First-principles data

1. GaSe, sheet: PBEsol mean 2D Young's modulus 70.98 N/m
2. hexagonal hafnium mononitride (space group P6_3/mmc), +2.4% [0001] uniaxial strain: PBE (remark: doubtful) mean Fermi speed 5.060 10⁵ m/s
3. orthorhombic GaAlBP3 (space group C222_1): MACE-MPA-0 (machine-learned potential) ΔH_f -0.3 eV atom⁻¹
4. rhombohedral La2GeI2 (space group R-3m): LDA (VWN) (remark: doubtful) directionally averaged hole effective mass (harmonic mean) 0.401 mₑ
5. monoclinic InGaO3 (space group Cm), biaxial ε_∥ = +1.5%, (100) plane: MACE-MPA-0 (machine-learned potential) E_strained − E_unstrained 2.899 meV per atom, mean in-plane stress σ_∥ (positive = tensile) 2.455 GPa
6. monoclinic Pt8GeSi7 (space group Pm): MACE-MPA-0 (machine-learned potential) frequency of the lowest Γ-point optical mode (negative values denote imaginary frequencies) 19.20 1/cm
7. ZrTi2VSi4 (space group Pmmm), at 10 GPa: PBEsol DOS within ~0.2 eV of E_F 0.554 states/eV per atom
8. cubic cesium tin tribromide (space group Pm-3m): PBE V/N 41 Å3/atom
9. purple gold (AuAl2), at 4 GPa: rev-vdW-DF2 DOS within ~0.2 eV of E_F 0.301 states/eV per atom, mean Fermi speed 10.89 10⁵ m/s
10. HfZrTiSiO8 (space group I-4m2), +0.8% biaxial strain in the (001) plane: PBE lattice strain perpendicular to the (001) planes -0.517 %
11. PdPtSe2S2, two-dimensional crystal, +0.75% uniaxial strain along the shortest lattice vector: HSE06@PBE calculated minimum direct energy gap 2.297 eV
12. Au2ZnSnS4 (space group I-42m): HSE06 calculated E_g 0.3 eV